Relaxed structures from a DFT study of the etch step (*N)3Si(NH2) + HF(g) + HF(g) → (*N)3SiF + HF(g) + NH3(g) (HF replacing NH2, with a second HF as the proton's relay) on amorphous Si3N4 with 4.3 NH2 and 4.3 NH per nm²

They can include metastable forms, forms that only their symmetry keeps from distorting, and reference structures, such as a clean host or a free molecule. Many lattices were held, and may come from another functional. Learned potentials proposed many of the starting structures, and made any amorphous part.

A slab (2 F, 30 H, 46 N and 31 Si atoms), relaxed in r2SCAN+rVV10 with the first 39 atoms held:
109
Lattice="10.7284 0 0 0.5929 10.8538 0 0 0 25" pbc="T T F"
H 2.188 4.547 6
H 5.754 2.33 6.18
H 10.494 4.261 6.169
H 3.997 7.335 6.398
H 6.981 8.052 6.418
H 3.483 2.948 6.589
H 6.258 10.457 6.727
H 5.228 4.859 6.786
Si 1.007 4.577 6.898
H 1.956 8.568 7.009
H 10.335 1.802 7.179
N 3.734 6.919 7.282
Si 5.192 1.868 7.478
N 3.711 2.662 7.536
N 8.811 6.255 7.483
H 2.967 10.382 7.474
N 5.474 0.144 7.553
H 8.732 0.884 7.606
H 11.187 8.916 7.608
N 0.959 6.191 7.706
Si 7.428 7.49 7.714
N 8.138 0.096 7.828
Si 4.791 5.75 7.882
Si 2.231 7.385 7.867
N 10.335 8.554 8.019
N 1.193 3.546 8.275
Si 10.277 6.88 8.401
N 3.258 10.443 8.433
Si 10.619 2.415 8.501
N 6.178 6.616 8.522
Si 6.697 0.455 8.707
N 6.376 2.136 8.839
Si 2.889 3.427 8.774
Si 9.291 9.658 8.783
Si 8.696 4.95 8.914
N 7.897 8.588 8.904
N 9.094 3.269 8.985
N 3.942 4.813 9.137
N 2.371 7.853 9.543
Si 2.264 0.794 9.62
N 0.544 1.148 9.573
Si 3.489 9.263 9.63
Si 7.49 3.034 9.844
N 9.803 5.965 9.79
N 7.275 4.747 9.892
N 3.092 2.261 9.993
N 4.979 8.63 10
Si 6.637 8.918 10.043
Si 6.423 6.208 10.219
N 7.102 10.532 10.338
N 9.644 10.529 10.311
Si 3.934 5.093 10.817
N 3.418 10.555 10.812
Si 10.522 0.269 10.903
Si 1.962 7.082 11.095
N 7.025 7.596 11.115
N 5 6.294 11.219
N 2.302 5.347 11.267
N 7.77 2.476 11.472
Si 10.012 5.76 11.454
Si 8.42 10.332 11.506
Si 3.676 2.449 11.613
N 4.645 3.804 11.626
Si 4.704 7.942 11.625
N 0.962 9.676 11.603
N 10.503 4.114 11.825
N 0.387 7.042 11.777
N 3.026 7.989 12.147
N 4.734 1.258 12.229
N 10.474 1.357 12.282
Si 9.392 2.758 12.306
Si 1.434 4.21 12.252
Si 4.369 10.702 12.269
Si 10.633 8.577 12.421
N 8.966 8.858 12.353
N 2.215 2.705 12.531
H 4.985 4.118 12.534
N 8.718 6.031 12.528
Si 6.437 1.77 12.567
Si 7.907 7.521 12.571
N 5.239 9.275 12.602
Si 2.139 9.373 12.839
N 7.361 0.371 12.881
Si 1.269 1.417 13.223
H 8.578 5.319 13.243
N 2.923 10.845 13.313
H 5.799 9.115 13.439
H 1.477 6.016 13.838
H 7.939 10.715 13.752
N 6.208 2.759 13.94
N 8.994 3.223 13.918
N 1.508 4.998 13.927
N 0.852 8.822 13.873
H 6.598 3.688 14.011
N 7.052 7.704 14.05
F 5.264 5.501 14.229
H 6.407 6.958 14.317
H 8.237 2.724 14.375
H 5.281 2.766 14.352
H 2.421 4.689 14.436
H 9.823 3.129 14.505
H 0.729 4.701 14.514
H 4.51 4.908 14.677
H 0.926 8.221 14.681
N 0.858 1.993 14.804
H 7.629 7.959 14.842
F 3.607 4.164 15.082
H 1.692 2.212 15.346
H 0.282 1.363 15.353

A slab (2 F, 30 H, 46 N and 31 Si atoms), relaxed in r2SCAN+rVV10 with the first 39 atoms held:
109
Lattice="10.7284 0 0 0.5929 10.8538 0 0 0 25" pbc="T T F"
H 2.188 4.547 6
H 5.754 2.33 6.18
H 10.494 4.261 6.169
H 3.997 7.335 6.398
H 6.981 8.052 6.418
H 3.483 2.948 6.589
H 6.258 10.457 6.727
H 5.228 4.859 6.786
Si 1.007 4.577 6.898
H 1.956 8.568 7.009
H 10.335 1.802 7.179
N 3.734 6.919 7.282
Si 5.192 1.868 7.478
N 3.711 2.662 7.536
N 8.811 6.255 7.483
H 2.967 10.382 7.474
N 5.474 0.144 7.553
H 8.732 0.884 7.606
H 11.187 8.916 7.608
N 0.959 6.191 7.706
Si 7.428 7.49 7.714
N 8.138 0.096 7.828
Si 4.791 5.75 7.882
Si 2.231 7.385 7.867
N 10.335 8.554 8.019
N 1.193 3.546 8.275
Si 10.277 6.88 8.401
N 3.258 10.443 8.433
Si 10.619 2.415 8.501
N 6.178 6.616 8.522
Si 6.697 0.455 8.707
N 6.376 2.136 8.839
Si 2.889 3.427 8.774
Si 9.291 9.658 8.783
Si 8.696 4.95 8.914
N 7.897 8.588 8.904
N 9.094 3.269 8.985
N 3.942 4.813 9.137
N 2.371 7.853 9.543
Si 2.265 0.794 9.62
N 0.545 1.148 9.572
Si 3.489 9.263 9.63
Si 7.49 3.034 9.844
N 9.802 5.966 9.79
N 7.276 4.747 9.893
N 3.092 2.261 9.993
N 4.979 8.63 10.001
Si 6.637 8.919 10.042
Si 6.423 6.208 10.219
N 7.102 10.532 10.337
N 9.644 10.533 10.309
Si 3.934 5.093 10.817
N 3.419 10.555 10.811
Si 10.522 0.271 10.901
Si 1.964 7.082 11.096
N 7.023 7.598 11.117
N 5 6.294 11.219
N 2.303 5.347 11.269
N 7.769 2.476 11.471
Si 10.012 5.761 11.454
Si 8.422 10.335 11.505
Si 3.676 2.449 11.614
N 4.645 3.803 11.626
Si 4.706 7.943 11.626
N 0.964 9.677 11.6
N 10.502 4.114 11.824
N 0.389 7.042 11.777
N 3.028 7.989 12.147
N 4.735 1.258 12.229
N 10.473 1.358 12.279
Si 9.391 2.759 12.304
Si 1.433 4.21 12.252
N 8.969 8.86 12.346
Si 4.371 10.702 12.27
Si 10.635 8.579 12.418
N 2.215 2.705 12.533
H 4.994 4.114 12.532
N 8.718 6.034 12.529
Si 6.437 1.77 12.567
Si 7.91 7.525 12.571
N 5.239 9.275 12.604
Si 2.14 9.374 12.837
N 7.363 0.372 12.882
Si 1.267 1.416 13.221
H 8.579 5.323 13.245
N 2.923 10.846 13.312
H 5.806 9.117 13.437
H 7.932 10.709 13.749
H 1.441 6.013 13.84
N 6.207 2.758 13.94
N 8.993 3.224 13.916
N 1.501 4.997 13.927
N 0.852 8.825 13.871
H 6.594 3.689 14.014
N 7.067 7.722 14.055
F 5.33 5.507 14.252
H 6.427 6.976 14.334
H 8.234 2.726 14.371
H 5.28 2.764 14.35
H 2.429 4.71 14.426
H 9.819 3.129 14.505
H 0.736 4.676 14.52
H 4.547 4.932 14.674
H 0.929 8.224 14.679
N 0.844 1.979 14.803
H 7.656 7.98 14.837
F 3.625 4.204 15.056
H 0.248 1.349 15.33
H 1.671 2.174 15.363

A slab (2 F, 30 H, 46 N and 31 Si atoms), relaxed in r2SCAN+rVV10 with the first 39 atoms held:
109
Lattice="10.7284 0 0 0.5929 10.8538 0 0 0 25" pbc="T T F"
H 2.188 4.547 6
H 5.754 2.33 6.18
H 10.494 4.261 6.169
H 3.997 7.335 6.398
H 6.981 8.052 6.418
H 3.483 2.948 6.589
H 6.258 10.457 6.727
H 5.228 4.859 6.786
Si 1.007 4.577 6.898
H 1.956 8.568 7.009
H 10.335 1.802 7.179
N 3.734 6.919 7.282
Si 5.192 1.868 7.478
N 3.711 2.662 7.536
N 8.811 6.255 7.483
H 2.967 10.382 7.474
N 5.474 0.144 7.553
H 8.732 0.884 7.606
H 11.187 8.916 7.608
N 0.959 6.191 7.706
Si 7.428 7.49 7.714
N 8.138 0.096 7.828
Si 4.791 5.75 7.882
Si 2.231 7.385 7.867
N 10.335 8.554 8.019
N 1.193 3.546 8.275
Si 10.277 6.88 8.401
N 3.258 10.443 8.433
Si 10.619 2.415 8.501
N 6.178 6.616 8.522
Si 6.697 0.455 8.707
N 6.376 2.136 8.839
Si 2.889 3.427 8.774
Si 9.291 9.658 8.783
Si 8.696 4.95 8.914
N 7.897 8.588 8.904
N 9.094 3.269 8.985
N 3.942 4.813 9.137
N 2.371 7.853 9.543
Si 2.265 0.793 9.616
N 0.546 1.147 9.568
Si 3.49 9.262 9.634
Si 7.492 3.032 9.842
N 9.803 5.965 9.791
N 7.277 4.746 9.897
N 3.09 2.258 9.987
N 4.979 8.625 10.005
Si 6.637 8.919 10.045
Si 6.423 6.208 10.223
N 7.101 10.533 10.337
N 9.644 10.538 10.306
Si 3.933 5.093 10.818
N 3.425 10.561 10.809
Si 10.524 0.268 10.895
Si 1.964 7.084 11.097
N 7.023 7.598 11.118
N 5.004 6.288 11.242
N 2.3 5.348 11.265
N 7.779 2.463 11.463
Si 10.013 5.768 11.457
Si 8.423 10.346 11.504
Si 3.672 2.444 11.604
N 4.644 3.796 11.613
Si 4.703 7.944 11.634
N 0.968 9.681 11.601
N 10.499 4.121 11.835
N 0.39 7.046 11.778
N 3.027 7.999 12.135
N 4.734 1.265 12.237
Si 1.436 4.208 12.249
N 10.474 1.36 12.27
Si 9.395 2.757 12.29
N 8.973 8.866 12.333
Si 4.373 10.706 12.268
Si 10.637 8.584 12.418
N 2.213 2.697 12.529
N 8.728 6.051 12.54
Si 6.435 1.777 12.57
H 4.916 4.087 12.551
Si 7.907 7.538 12.573
N 5.249 9.283 12.598
Si 2.143 9.371 12.84
N 7.372 0.385 12.891
Si 1.265 1.406 13.212
H 8.562 5.331 13.238
N 2.927 10.845 13.312
H 5.789 9.15 13.451
H 7.863 10.673 13.724
N 6.214 2.798 13.917
N 8.987 3.211 13.909
N 1.56 4.952 13.929
H 1.288 5.936 13.934
N 0.852 8.828 13.871
H 6.787 3.619 14.046
N 7.085 7.757 14.059
H 2.609 4.847 14.227
H 5.28 2.976 14.267
H 6.24 7.249 14.326
H 8.347 2.593 14.397
H 9.833 3.255 14.472
F 3.992 4.603 14.49
H 1.003 4.428 14.605
H 4.346 5.85 14.669
H 0.943 8.22 14.672
N 0.821 1.941 14.805
F 4.558 6.841 14.772
H 7.687 7.867 14.866
H 0.102 1.367 15.235
H 1.622 1.939 15.431

A slab (2 F, 30 H, 46 N and 31 Si atoms), relaxed in r2SCAN+rVV10 with the first 39 atoms held:
109
Lattice="10.7284 0 0 0.5929 10.8538 0 0 0 25" pbc="T T F"
H 2.188 4.547 6
H 5.754 2.33 6.18
H 10.494 4.261 6.169
H 3.997 7.335 6.398
H 6.981 8.052 6.418
H 3.483 2.948 6.589
H 6.258 10.457 6.727
H 5.228 4.859 6.786
Si 1.007 4.577 6.898
H 1.956 8.568 7.009
H 10.335 1.802 7.179
N 3.734 6.919 7.282
Si 5.192 1.868 7.478
N 3.711 2.662 7.536
N 8.811 6.255 7.483
H 2.967 10.382 7.474
N 5.474 0.144 7.553
H 8.732 0.884 7.606
H 11.187 8.916 7.608
N 0.959 6.191 7.706
Si 7.428 7.49 7.714
N 8.138 0.096 7.828
Si 4.791 5.75 7.882
Si 2.231 7.385 7.867
N 10.335 8.554 8.019
N 1.193 3.546 8.275
Si 10.277 6.88 8.401
N 3.258 10.443 8.433
Si 10.619 2.415 8.501
N 6.178 6.616 8.522
Si 6.697 0.455 8.707
N 6.376 2.136 8.839
Si 2.889 3.427 8.774
Si 9.291 9.658 8.783
Si 8.696 4.95 8.914
N 7.897 8.588 8.904
N 9.094 3.269 8.985
N 3.942 4.813 9.137
N 2.371 7.853 9.543
Si 2.258 0.793 9.619
N 0.536 1.145 9.575
Si 3.486 9.264 9.63
Si 7.492 3.032 9.846
N 9.806 5.962 9.789
N 7.275 4.745 9.892
N 3.091 2.255 9.985
N 4.976 8.629 10.002
Si 6.636 8.914 10.04
Si 6.422 6.205 10.216
N 7.098 10.528 10.339
N 9.638 10.516 10.322
Si 3.933 5.097 10.82
N 3.411 10.555 10.812
Si 10.516 0.268 10.912
Si 1.955 7.086 11.097
N 7.042 7.586 11.096
N 2.295 5.354 11.247
N 5.004 6.296 11.236
N 7.776 2.477 11.473
Si 10.017 5.759 11.452
Si 8.411 10.323 11.515
Si 3.68 2.448 11.602
N 4.645 3.805 11.623
Si 4.687 7.948 11.622
N 0.949 9.675 11.616
N 10.51 4.118 11.834
N 11.109 7.047 11.782
N 3.018 7.996 12.146
N 4.737 1.259 12.221
Si 1.446 4.214 12.244
N 10.479 1.361 12.289
Si 9.401 2.761 12.306
Si 4.367 10.707 12.268
Si 10.621 8.576 12.44
N 8.944 8.848 12.389
N 2.222 2.71 12.521
N 8.727 6.023 12.531
Si 6.438 1.776 12.568
H 4.89 4.107 12.568
Si 7.891 7.496 12.562
N 5.246 9.278 12.592
Si 2.131 9.377 12.846
N 7.363 0.374 12.883
Si 1.279 1.428 13.232
H 8.573 5.294 13.225
N 2.923 10.846 13.314
H 5.742 9.115 13.464
H 7.933 10.72 13.755
N 6.211 2.761 13.934
N 8.994 3.233 13.917
N 1.579 5.019 13.901
H 1.082 5.909 13.919
N 0.85 8.821 13.884
N 6.955 7.58 14.014
H 6.684 3.639 14.073
H 2.632 5.197 14.089
H 6.24 6.87 14.158
F 4.106 5.175 14.304
H 5.322 2.727 14.425
H 8.31 2.657 14.397
H 9.839 3.246 14.486
H 1.23 4.397 14.635
H 0.939 8.222 14.692
N 0.906 2.032 14.809
H 7.486 7.682 14.87
H 3.903 4.098 14.98
H 1.772 2.204 15.323
H 0.304 1.443 15.374
F 3.66 3.205 15.444

A slab (2 F, 30 H, 46 N and 31 Si atoms), relaxed in r2SCAN+rVV10 with the first 39 atoms held:
109
Lattice="10.7284 0 0 0.5929 10.8538 0 0 0 25" pbc="T T F"
H 2.188 4.547 6
H 5.754 2.33 6.18
H 10.494 4.261 6.169
H 3.997 7.335 6.398
H 6.981 8.052 6.418
H 3.483 2.948 6.589
H 6.258 10.457 6.727
H 5.228 4.859 6.786
Si 1.007 4.577 6.898
H 1.956 8.568 7.009
H 10.335 1.802 7.179
N 3.734 6.919 7.282
Si 5.192 1.868 7.478
N 3.711 2.662 7.536
N 8.811 6.255 7.483
H 2.967 10.382 7.474
N 5.474 0.144 7.553
H 8.732 0.884 7.606
H 11.187 8.916 7.608
N 0.959 6.191 7.706
Si 7.428 7.49 7.714
N 8.138 0.096 7.828
Si 4.791 5.75 7.882
Si 2.231 7.385 7.867
N 10.335 8.554 8.019
N 1.193 3.546 8.275
Si 10.277 6.88 8.401
N 3.258 10.443 8.433
Si 10.619 2.415 8.501
N 6.178 6.616 8.522
Si 6.697 0.455 8.707
N 6.376 2.136 8.839
Si 2.889 3.427 8.774
Si 9.291 9.658 8.783
Si 8.696 4.95 8.914
N 7.897 8.588 8.904
N 9.094 3.269 8.985
N 3.942 4.813 9.137
N 2.371 7.853 9.543
Si 2.273 0.798 9.614
N 0.549 1.136 9.552
Si 3.482 9.26 9.63
Si 7.494 3.038 9.829
N 9.805 5.957 9.788
N 7.267 4.742 9.879
N 3.072 2.271 10.011
N 4.976 8.628 9.987
Si 6.632 8.924 10.032
Si 6.421 6.204 10.218
N 7.101 10.537 10.338
N 9.645 10.543 10.304
Si 3.909 5.099 10.823
N 3.44 10.566 10.803
Si 10.543 0.245 10.875
Si 1.957 7.069 11.112
N 7.014 7.605 11.096
N 5.006 6.282 11.241
N 2.283 5.34 11.275
N 7.804 2.487 11.466
Si 10.009 5.754 11.456
Si 8.428 10.346 11.499
Si 3.651 2.459 11.635
N 4.636 3.8 11.606
Si 4.711 7.944 11.609
N 0.976 9.663 11.585
N 11.102 7.046 11.78
N 10.502 4.117 11.86
N 3.041 7.995 12.135
N 10.512 1.343 12.244
Si 9.462 2.742 12.208
N 4.743 1.278 12.253
N 8.962 8.878 12.337
Si 4.394 10.7 12.256
Si 1.453 4.286 12.432
Si 10.635 8.582 12.429
Si 6.448 1.792 12.548
H 5.051 4.06 12.495
N 8.653 6.011 12.454
Si 7.912 7.532 12.532
N 2.228 2.72 12.617
N 5.273 9.277 12.581
Si 2.147 9.356 12.835
N 7.391 0.406 12.89
Si 1.303 1.38 13.207
N 2.955 10.824 13.299
H 8.641 5.528 13.353
H 5.792 9.099 13.442
H 7.811 10.659 13.688
N 6.242 2.854 13.872
N 0.853 8.851 13.869
N 9.117 2.869 13.992
N 1.503 4.99 13.991
N 7.084 7.712 14.042
H 6.796 3.656 14.143
H 0.933 5.805 14.192
H 8.449 2.15 14.275
H 6.536 6.904 14.326
H 5.401 2.774 14.423
H 8.78 3.796 14.405
H 10.024 2.629 14.471
H 0.882 8.204 14.646
N 0.773 1.734 14.833
H 1.477 4.367 14.785
H 7.764 7.859 14.786
F 8.237 5.025 15.03
H 9.17 6.001 15.249
H 0.349 0.912 15.26
F 9.843 6.745 15.29
H 1.54 2.01 15.438
